Computed values

1. hexagonal Y-Pt-Zn compound YPtZn (space group P6̄2m): DFT-r2SCAN enthalpy of formation -1.03 eV atom⁻¹
2. orthorhombic PbClF (lead fluorochloride) (space group Pnma): DFT-r2SCAN enthalpy of formation -2.02 eV atom⁻¹ [experiment: PbClF (P4/nmm): formation enthalpy -534.7 kJ/mol, or -1.847 eV/atom (298 K)]
3. LaMg8Ag4 (space group I4/mmm): DFT-r2SCAN enthalpy of formation -0.19 eV atom⁻¹
4. orthorhombic Zr-Co-Pt compound Zr₆CoPt₂ (space group Amm2): DFT-r2SCAN enthalpy of formation -0.56 eV atom⁻¹
5. monoclinic Li₂Ca₂US₆ (lithium calcium uranium sulfide) (space group C2/m): DFT-r2SCAN enthalpy of formation -1.78 eV atom⁻¹
6. monoclinic Bi₃S₄ (bismuth sulfide) (space group C2/m): r²SCAN+rVV10 enthalpy of formation -0.29 eV atom⁻¹
7. monoclinic Sr-Ag-Au compound Sr₄AgAu₂ (space group Cm): DFT-r2SCAN enthalpy of formation -0.55 eV atom⁻¹
8. monoclinic C₃Ge₃Nb₂V₄ (space group C2/c): DFT-r2SCAN enthalpy of formation -0.54 eV atom⁻¹